DFT results

LaCo5Ge3 in #63, compare: mixture
functional: DFT (PBEsol)
band gap calculated with the PBEsol functional: 0.00 eV

SrGeTeO6 in #149, compare: elements
functional: DFT (PBEsol)
band gap calculated with the PBEsol functional: 3.20 eV